First-principles data

With DFT-r2SCAN, we obtain for Ca2CoGe2 (C2/m, no. 12) a Co 3d PDOS per atom integrated over occupied states of 7.9, an occupied Co 3d band center relative to the Fermi level of -2.12 eV, a Ge 4s PDOS per atom integrated over occupied states of 1.6, an occupied Ge 4s band center relative to the Fermi level of -8.43 eV, a Ge 4p PDOS per atom integrated over occupied states of 3.6 and an occupied Ge 4p band center relative to the Fermi level of -2.28 eV.